Calculations on the reaction Mo((CH3)3CN)2(N(CH3)2)2* → Mo((CH3)3CN)2(N(CH3)2)* + N(CH3)2* on Mo(321) precovered with 5.4 CH3 per nm² (1.67 nm² cell) with r2SCAN+rVV10//rev-vdW-DF2 (remark: the same calculation in rev-vdW-DF2 missed its lab check on clean surfaces' barriers; the barrier may be far too high, as the path may not begin at the reactant's lowest pose; the saddle has no imaginary mode on a rigid slab; the layer rearranges into a higher form than its reference, and a lower one may exist; the search may have missed a lower arrangement of the layer) yield an ETS − E(gas-phase reactant) of -1.54 eV and a TS energy shift, covered minus clean surface, gas-referenced of 3.64 eV.